Calculated properties

compound  symmetry  system  method  result
SrZn2PbTeSe3  Pm  -  HSE06  theoretical direct gap E_g,dir 2.231 eV
K2PbGeBr6  R3  at 3 GPa  r²SCAN  unit cell dimension a 7.882 Å; lattice parameter c 17.47 Å; crystallographic density D_x 4.440 g cm⁻³; mean nearest-neighbour (NN) spacing 2.827 Å
TaZrMn4  F-43m  in the unit cell of HfZrMn4  LDA  net spin moment 0.40 μ_B/atom
GdTeSe2O  P4/nmm  [100], [001] shear strain component = +2.4%  PBEsol  lowest optical phonon frequency at Γ (imaginary shown as negative) 35.19 cm-1